Calculated properties

We ran rev-vdW-DF2 with HSE06 band edges on the point defect Mo_i in Al7BN8 (Cm) (ordered compound, μi set to the pure elements) (remark: a lower state may be missing; not checked against measurements) and found that its energy of defect formation with the Fermi level at the gap centre is 4.65 eV and its lowest-formation-energy charge state at midgap is 0.00 e.
When an O atom (bonded to 3 In and 1 Ga; 2.64 Å from the defect) at interstitial H (charge +1; as a hydroxyl; nearest metals In at 2.3 Å, In at 2.6 Å, In at 2.7 Å, In at 2.9 Å and In at 3.3 Å) in amorphous InGaZnO_x (In/Ga/Zn molar ratio 3/1/1) is calculated with LAK on r2SCAN geometries (remark: such values missed their lab check; a learned potential made the glass; includes a lasting rearrangement of the glass; the sign means little, as η is near 1), the nuclear quadrupole coupling constant C_Q of ¹⁷O is -1.89 MHz.
We ran r2SCAN on HSE06 geometries on the point defect Mn_B in c-boron nitride (charge 0, spin 2, about D2d symmetry, nucleus: B with 4 N at 1.56 Å, 3.62 Å from the atom with the most spin, mean of 6 alike) (remark: the ground state is unsure; in a test radical the isotropic part was over 25% off the all-electron value) and found that its a_iso(¹¹B) is 0.02 MHz and its A_dip(¹¹B) (A∥ = A_iso + 2A_dip) is 0.54 MHz.
We ran PBEsol ΔSCF on r2SCAN+rVV10 geometries on a C atom (in C8H13Pt; bonded to H, 2 C and Pt; one of 4 alike) of the adsorbed product of the step Pt(MeCp)Me3 → Pt(MeCp)Me2* + Me* on O-precovered Ru(0001) (0.25 ML, hcp sites, 2×2) (surface coverage 0.99 nm⁻²) (remark: not checked against measurements; the product may have lower forms) and found that its core-level C 1s binding-energy shift (relative to C bonded to H, 2 C and Pt in gaseous Pt(MeCp)Me3, C-C 1.43 Å, C-Pt 2.33 Å, after adding the adsorbate-free surface's work function) is -0.31 eV.
We ran LAK on r2SCAN geometries on an O atom (bonded to 4 Zn at 1.87 to 2.11 Å) in amorphous Ga-Zn-O with Ga:Zn = 1:2 (no defects, quench #4) (remark: such values missed their lab check; a learned potential made the glass) and found that its nuclear quadrupole coupling constant C_Q of ¹⁷O is 2.51 MHz.
When the aqueous equilibrium [Ru(H2O)6]²⁺ + I⁻ ⇌ [RuI(H2O)5]⁺ + H2O is calculated with ωB97M-V/C-PCM//B3LYP-D4 with no outer waters (remark: the same calculation in ωB97M-V/SMD missed its lab check), the log10 of the association constant at 25 °C is 6.1.
We ran r2SCAN+rVV10 on the band of the C-O stretch of CO bonded to Ru (the lower in wavenumber of 2 such; one mode per cell) at the reacting site after the step Ru(dmbd)(CO)3 → Ru(dmbd)(CO)2* + CO* (dmbd = 2,3-dimethylbutadiene) on uncovered (111) face of aluminum (in-plane cell area of 1.1 nm²) (remark: the product may have lower forms) and found that its mean bond distance of the stretching bonds is 1.158 Å and its longitudinal Cartesian force constant between the bonded atoms is 92.8 eV/Å².
When the etch reaction ScF3(s) + 3 CH3COOH(g) → Sc(CH3COO)3(g) + 3 HF(g) of bulk solid phase of ScF3 (Pm-3m) is calculated with r2SCAN+rVV10, the ΔE_rxn per atom removed (overall reaction) is 3.17 eV.
When the reaction Zr(N(CH3)2)3(Cp)* → Zr(CH3NCH2)(N(CH3)2)2(Cp)* + H* on Al-terminated D023-ZrAl3(110) is calculated with RPBE//rev-vdW-DF2 (remark: this method puts whole depositions too far uphill), the reaction energy at infinite separation of the adsorbed species is -0.22 eV.
When a-Ga-Sn-O (Ga:Sn = 1:1) containing an H_i defect (averaged over sites) is calculated with HSE06 (relaxed in HSE06) + transition-state theory with r2SCAN prefactors (remark: a learned potential made the glass; not checked against measurements; in r2SCAN it would probably ionise first at some sites), the log10 of the jump rate in Hz at 100 °C, lowest-barrier H hop between metal neighbours, charge state -1 is -2.8, the log10 of the jump rate in Hz at 250 °C, lowest-barrier H hop between metal neighbours, charge state -1 is 1.7 and the log10 of the jump rate in Hz at 400 °C, lowest-barrier H hop between metal neighbours, charge state -1 is 4.1.
When the point defect Fe_i in gallium(III) arsenide (ground-state configuration in each charge state) is calculated with DFT-HSE06, the change in charged-state formation energy at EF = VBM, q = +2, hydrostatic ΔV/V = -1.5% is 116 meV, the change in charged-state formation energy at EF = VBM, q = +2, hydrostatic ΔV/V = +1.5% is -111 meV, the change in defect formation energy at -2% biaxial strain in the (001) plane, most favorable orientation, charge state +2, Fermi level at the VBM is 328 meV, the change in defect formation energy at +2% biaxial strain in the (001) plane, most favorable orientation, charge state +2, Fermi level at the VBM is 100 meV, the ΔE_form (-1% strain, uniaxial stress ∥ [110], q = +2, EF at VBM, most stable orientation) is 158 meV and the ΔE_form (+1% strain, uniaxial stress ∥ [110], q = +2, EF at VBM, most stable orientation) is 22 meV.
We ran optB88-vdW//rev-vdW-DF2 on the reaction Ni(CH2CHCH2)(Cp)* → Ni(Cp)* + CH2CHCH2* on Al/Ni-terminated NiAl(110) precovered with 5.3 CH3 per nm² (in-plane cell area 0.94 nm²) (remark: the same calculation in rev-vdW-DF2 missed its lab check on clean surfaces' barriers; DFT didn't follow the whole path; the clean surface's value is doubtful; it binds differently on the clean surface) and found that its difference in gas-referenced transition-state energy between the covered and clean surfaces (covered − clean) is -0.36 eV.
When the SiH2Cl2* → SiHCl2* + H* elementary reaction on Si-terminated MnP-type RhSi ((011) facet, axes b < a < c) with an Cl precoverage of 8.8 per nm² (in-plane cell area 1.58 nm²) is calculated with rev-vdW-DF2, the Si-H bond length in the transition state (breaking bond) is 1.63 Å, the magnitude of the TS imaginary frequency with the slab atoms held fixed is 100 cm⁻¹, the Q_ads^TS (Bader, net) is 0.06 e and the change in forward activation energy on including zero-point energy is -0.03 eV.
When the Ta_Hf-Lu_Hf complex in monoclinic hafnium dioxide (P2_1/c) (charge +1, spin 1/2, about C1 symmetry, nucleus: O with 3 Hf at 2.03 to 2.16 Å, 2.74 Å from the atom with the most spin) is calculated with PBEsol on HSE06 geometries, the isotropic ¹⁷O hyperfine constant A_iso is -5.91 MHz, the uniaxial hyperfine constant b of the oxygen-17 nucleus (A∥ = a + 2b) is -13.4 MHz, the oxygen-17 quadrupole coupling constant (QCC) is -1.29 MHz and the ∫(ρ↑ − ρ↓) dV over the atom's Voronoi cell is 0.086 electrons.
When an ordered monolayer of the amine C18H39N (R-NH2 → RNH2*, R = octadecyl) on pristine (110) face of RuAl (coverage 5.32 molecules nm⁻², 2 per surface cell) is calculated with BEEF-vdW on rev-vdW-DF2 geometries (remark: not checked against measurements; r2SCAN+rVV10's magnetism here may be an artefact), the energy change per molecule on reaction of the gas with the uncoated surface (negative if energy is released) is -1.60 eV and the work function of the unfunctionalized surface is 4.91 eV.
When the reaction O-H* + Si2Cl6 → O-Si(SiCl3)Cl2* + HCl (first ligand exchange; SiCl3 = trichlorosilyl) on 2×1-reconstructed silicon (100) surface with each dimer capped by one OH and one H, every OH at the same end along the row (in-plane supercell area of 1.18 nm²) is calculated with r2SCAN+rVV10 (remark: not checked against measurements), the pre-reaction adsorption energy (negative = energetically favorable) is -0.65 eV, the final-state energy with the by-product desorbed, referenced to the isolated reactants is -0.64 eV, the net energy change for adsorption plus surface reaction, starting from separated reactants and excluding product desorption is -0.79 eV and the volatile by-product desorption energy is 0.15 eV.